We ran LC-ωPBE-D3(BJ)/SMD//B3LYP-D4 on the aqueous cleavage of the Ta-O bond of TaO(OH)2-OTaO(OH)2 (a cluster model of Ta2O5) by HF2⁻ (1 further explicit water, etchant at 1 mol/L, a path on which the metal first binds the new group) (remark: this method missed its lab check; includes the metal's uptake of water; the metal may hold too few waters; with so few waters the separated reactants lie too high, so the etchant seems too reactive; forms with a further bridge, which can be much lower, were left out) and found that its ΔG of the product complex vs. separated reactants (25 °C) is -78.1 kJ mol⁻¹.
When an ordered monolayer of the sulfonic acid C10H5F17O3S (R-SO3H → RSO3* + ½ H2, R = 1H,1H,2H,2H-perfluorodecyl) on bare Ta(110) substrate (packing density 3.26 molecules/nm², 1 per supercell) is calculated with r2SCAN+rVV10 on rev-vdW-DF2 geometries (remark: not checked against measurements), the monolayer formation energy per molecule from the uncoated substrate and the vapor (negative values favorable) is -3.66 eV and the substrate workfunction (WF) before SAM deposition is 5.00 eV.
When the band of the rock of CH3 bonded to N (the highest in wavenumber of 3 such; one mode per cell) at the reacting site before the step NMe2* → MeN=CH2* + H* (earlier: NMe2 is adsorbed alone) on adsorbate-free Ru(0001) (simulation cell of 1.0 nm²) is calculated with r2SCAN+rVV10, the band composition (share of the assigned motion) is 73 %.
When the elementary step COOH* → CO2* + H* on the Al/Cu-terminated η2-CuAl(001) surface, with cell axes ordered b < c < a is calculated with harmonic transition-state theory on RPBE//rev-vdW-DF2, the log10 of the rate constant of the forward reaction in s⁻¹ at 200 °C is 1.6, the log10 of the rate constant of the forward reaction in s⁻¹ at 300 °C is 3.5, the log10 of the rate constant of the forward reaction in s⁻¹ at 400 °C is 4.9 and the lg(k_rev/s⁻¹) at 300 °C, site-normalised, unit coverages is 0.0.
When the gas-phase dissociation Nb(tBu)F4 → Nb(tBu)F3 + F is calculated with PBE0-D3(BJ)//ωB97X-D3(BJ) (remark: not checked against measurements), the ΔE_diss(0 K) is 5.20 eV.
When one Ca atom on a substrate-free 1T-SnS2 single layer with an isolated S vacancy in the upper atomic plane of S (as adsorbed, bottom-side approach) is calculated with r2SCAN+rVV10, the Bader partial charge of calcium is 1.53 e, the Hirshfeld magnetic moment of Ca is 0.00 μB, the total spin moment M_tot is 0.0 μB and the nearest-neighbor Ca–S distance is 2.57 Å.
We ran r2SCAN on the recoil ejection of H from the surface of p(2×2)-reconstructed Ge(100) slab (initially adsorbate-free, tilted dimers) with HF added at an areal density of 0.8 nm⁻² (H coordinated to 1 Ge of the surface, topmost atom 0.14 Å higher, H kicked straight out along the normal, lateral cell area 1.28 nm², 0 K) (remark: Bader's method divides the host's own bonds unreliably) and found that its mean Bader charge ⟨q_Ge⟩ of its bonding partners before the recoil is 0.27 e.
We ran HSE06 on the Va_{Ga}-Hf_{Ga} associate in monoclinic Ga2O3 (charge -1, spin 1/2, on the Ga site with 4 O at a mean 1.84 Å and the Ga site with 4 O at a mean 1.84 Å, about Cs symmetry, nucleus: Ga with 6 O at 1.93 to 2.11 Å, 1.99 Å from the atom with the most spin, mean of 2 alike) (remark: this charge is never the stable one; the isotropic part lacks core polarization) and found that its gallium-69 hyperfine parameter along the principal axis of weakest coupling is -82.8 MHz, its intermediate-magnitude principal value of the ⁶⁹Ga hyperfine tensor is -83.1 MHz and its gallium-69 hyperfine parameter along the principal axis of strongest coupling is -85.2 MHz.
We ran r2SCAN on Si on Y's site in cubic Y2O3 [Ia-3] (on the Y site with 6 O neighbours at a mean 2.28 Å, net spin 0 μB at charge -1 and 1 μB at charge -2, in a metastable form at charge -2) (remark: it has rearranged away from the named sites; one charge would lose its carrier to a band) and found that its generalized coordinate change ΔQ, charge states -1/-2 is 2.78 amu^½ Å and its max. atomic displacement, -1/-2 is 0.14 Å.
We ran DD-r2SCAN on the Va_{In}-Ti_{In} associate in bixbyite In2O3 (on In bonded to 6 O at 2.18 Å on average and In bonded to 6 O at 2.19 Å on average, magnetization 1 μB per cell at charge +1 and 0 μB per cell at charge 0) (remark: one charge is never the lowest (negative U); such values missed their lab check) and found that its vertical photoionization energy for electron emission from charge state 0 is 2.70 eV.
When [WO2(C3H4O3)(OH)(H2O)]- in aqueous media (distorted octahedral, singlet, ligand bound by 1 alcohol O and 1 carboxyl O; ligand, in any protonation state: L-lactate) is calculated with B3LYP-D4/C-PCM with no outer waters, the highest ν_harm is 3828 cm-1.
When the bond-breaking step that turns adsorbed SiF3 into adsorbed SiF2 plus fluorine adatom on Si/Ti-terminated Ti5Si3(0001) is calculated with optB88-vdW//rev-vdW-DF2 (remark: not checked against measurements; the program warned about an electronic state), the energy of reaction with all species adsorbed separately is -0.89 eV.
We ran r2SCAN on the fcc Cu Σ13 (320)[001] symmetric tilt grain boundary containing Ar (Cu substitutional site, 2.4 Å off the boundary plane, 1 solute/0.69 nm²) (remark: this method missed its lab check) and found that its energy of the segregated solute minus that of the solute on a substitutional site in bulk Cu is -1.21 eV.
When the surface step Ni(PF3)4(ads) → Ni(PF3)3(ads) + PF3(ads) on Ni/Si-terminated NiSi(111) with a preadsorbed N(CH3)2 coverage of 2.6 nm⁻² (A = 1.54 nm²) is calculated with r2SCAN+rVV10//rev-vdW-DF2 (remark: the same calculation in rev-vdW-DF2 missed its lab check on clean surfaces' barriers; no saddle was found on the path), the Ea along the proposed path (from the adsorbed reactant) is 1.33 eV and the E_max(proposed path) − E(gas-phase reactant) is 0.75 eV.
When the step along [011] on the (100) surface of Pt [Fm-3m] (unreconstructed, one layer high) is calculated with r2SCAN+rVV10 on rescaled PBEsol geometries (remark: this method missed its lab check; not converged with the slab's thickness or the k-mesh), the isolated-step energy per unit length (extrapolated from terrace widths of 4.2 to 15.2 Å) is 5.6 meV/Å.
When gaseous Ni(C2H4)(CO)2 (name: dicarbonyl(ethylene)nickel) is calculated with G0W0@ωB97X-D3(BJ)//ωB97X-D3(BJ) (remark: not checked against measurements), the ionisation energy of occupied level 7, counted from the highest, degenerate levels grouped is 13.1 eV, the ionisation energy of occupied level 8, counted from the highest, degenerate levels grouped is 14.8 eV, the ionisation energy of occupied level 9, counted from the highest, degenerate levels grouped is 14.8 eV, the ionisation energy of occupied level 10, counted from the highest, degenerate levels grouped is 16.0 eV, the ionisation energy of occupied level 11, counted from the highest, degenerate levels grouped is 16.1 eV and the ionisation energy of occupied level 12, counted from the highest, degenerate levels grouped is 19.0 eV.